Computed values

Task: estimate the DFT-PBEsol result for a 2D sheet of S5Se3Sn4 (remark: doubtful: the cell and its end members may not have kept one structure).
Answer: alloy formation energy referenced to the corresponding SnS2 and SnSe2 sheets 5.377 meV/atom